First-principles data

Calculations on HfB2O5 [No. 14] with r2SCAN0 yield a cell volume per atom of 8 Å³/atom.

Calculations on the (211) surface of Y4Ir7Ga6 [Im-3m] with r²SCAN yield a surface formation energy of 1.7 J/m2.

With r2SCAN+rVV10, we obtain for AlGeTe3 [No. 148] a calculated band-gap energy of 1.4 eV.

Calculations on aluminum vanadium oxide (Al2V4O9) [No. 165] with r²SCAN yield a density ρ of 4.68 g/cm³, a ΔE vs. competing phases of 34 meV/atom and a crystal binding energy relative to isolated atoms of 6.27 eV atom⁻¹.

Calculations on Tl2TiO3 [Pnma] with r2SCAN+U, from the elastic constants yield a polycrystalline longitudinal sound velocity of 2.50 km s⁻¹, a shear-wave speed in the polycrystal of 1.44 km s⁻¹ and a Debye temperature (TD) derived from the elastic tensor of 176 K.

With r2SCAN+rVV10, we obtain for Ga2SbSe4 [No. 126] a calculated min. direct gap of 2.04 eV.

With r2SCAN+U, we obtain for BiNi2BP2O10 [No. 11] a calculated min. direct gap of 4.15 eV and a calculated Eg (with SOC) of 4.01 eV.

With r²SCAN, we obtain for the (21-31) surface of lanthanum technetium oxide (La6TcO12) [No. 148] a surface formation energy of 0.7 J/m2.

Calculations on ordered Hf0.5Zr0.5O2 [No. 14] (temperature: 300, mass of: Zr, mass: 178.5) with Boltzmann equation in r2SCAN, with Zr's mass set to 178.5 yield a directionally averaged κL at 300 K from the r2SCAN phonon BTE with one element's mass altered of 17.32 W m-1 K-1, a largest eigenvalue of κ_lat (r2SCAN, phonon BTE, T = 300 K, one element's mass altered) of 21.41 W m-1 K-1, a minimum over directions of the lattice thermal conductivity κl at 300 K from r2SCAN Boltzmann transport with mass substitution on one element of 15.05 W m-1 K-1, a κL,max/κL,min at 300 K (r²SCAN, BTE, mass of one element modified) of 1.42, a κ_lat (avg., isotopically pure, 300 K, r2SCAN-BTE, mass of one element modified) of 17.57 W m-1 K-1 and an average frequency-normalised phonon broadening at 300 K from Boltzmann transport in r2SCAN with a modified mass for one element of 1.75 %.

Calculations on calcium zinc oxide (CaZn7O8) [No. 156] with r²SCAN yield a highest principal lattice thermal conductivity (LTC) at 300 K from an r2SCAN phonon BTE calculation of 13.91 W m-1 K-1.

Calculations on the (011) surface of Li5YS4 [Immm] with r²SCAN yield an ionization potential (IP) of 4.6 eV.

With r²SCAN, we obtain for the (110) surface of hafnium zirconium nitride (HfZr2N) [No. 20] a surface formation energy of 2.1 J/m2.

Calculations on CsNbB2O6 [Pmn21] with r²SCAN yield a formation enthalpy of -2.7 eV atom⁻¹.

Calculations on gadolinium iron oxide (Gd3FeO6) [No. 36] with r2SCAN+rVV10 yield a density ρ of 7.53 g/cm³, a ΔE vs. competing phases of 4 meV/atom and a crystal binding energy relative to isolated atoms of 6.77 eV atom⁻¹.

Calculations on Sc4NiRh intermetallic [No. 97] with r²SCAN yield a shear modulus G of 15 GPa and a Young's modulus (Y) of 43 GPa.

With r2SCAN+rVV10, we obtain for Bi2O2(BO3) [No. 36] a magnetic moment per atom of 0.0 Bohr magnetons per atom.